DFT results

At the r²SCAN level, the (101) surface of AgRuO4 (I41/a) (ending in O over O, Ru, O, O and Ag) shows a specific surface energy of 0.6 J/m^2.
At the r²SCAN level, the (0001) surface of Ag3F4 (P63/m) (ending in Ag3F4 over Ag3F4) shows a specific surface energy of 0.3 J/m^2.
According to r²SCAN, a (10-10)-oriented surface of plutonium(III) chloride (P63/m) (top layer Cl, then Cl and Pu) has a specific surface energy of 0.2 J/m^2.
At the r2SCAN+rVV10 level, a (0001)-oriented surface of CdI2-type hafnium(IV) selenide (top layer Se, then Hf) shows a specific surface energy of 0.2 J/m^2.
At the r²SCAN level, the (0001) surface of Ti4CrC5 (R-3m) (ending in half a plane of Cr over C) shows a specific surface energy of 3.1 J/m^2.
According to r²SCAN, a (110)-oriented surface of Y3GaS6 (Cmc21) (top layer S, then Y) has a specific surface energy of 0.6 J/m^2.
According to r²SCAN, a (11-20)-oriented surface of Hg2ZnS3 (P3m1) (top layer Hg2ZnS3, then Hg2ZnS3) has a specific surface energy of 0.2 J/m^2.
At the r²SCAN level, a (201)-oriented surface of olivine-type Mg2GeS4 (top layer S (out of 3 S), then half a layer of Mg, MgS, 2 S (out of 3 S) and Ge) shows a specific surface energy of 0.5 J/m^2.
At the r²SCAN level, the (102) surface of chalcopyrite Ga2AsP (I-42d) (ending in Ga2AsP over Ga2AsP) shows a specific surface energy of 0.8 J/m^2.
According to r²SCAN, a (011)-oriented surface of YCo2RhSi2 (Imma) (top layer half a layer of Co, then Y) has a specific surface energy of 2.5 J/m^2.
At the r²SCAN level, a (111)-oriented surface of CsC2O2 (C2/m) (top layer O, then C) shows a specific surface energy of 0.1 J/m^2.
According to r²SCAN, a (100)-oriented surface of H-type lanthanum pyrosilicate (top layer O, then Si, O, LaO, La, 6 O, LaSi, 2 Si and O) has a specific surface energy of 0.8 J/m^2.
According to r²SCAN, the (010) surface of LaAg2F6 (C2/m) (ending in LaAg2F6 over LaAg2F6) has a specific surface energy of 0.4 J/m^2.
At the r²SCAN level, the (11-20) surface of MgMn3Ru3As4 (P-6m2) (ending in As over MnRu) shows a specific surface energy of 1.5 J/m^2.
According to r²SCAN, a (114)-oriented surface of MnPt4Zn3 (I4/mmm) (top layer MnPt4Zn3, then MnPt4Zn3) has a specific surface energy of 1.5 J/m^2.
At the r²SCAN level, a (110)-oriented surface of BaNi2Si2 (Cmcm) (top layer 2 Si, then BaNi2) shows a specific surface energy of 1.2 J/m^2.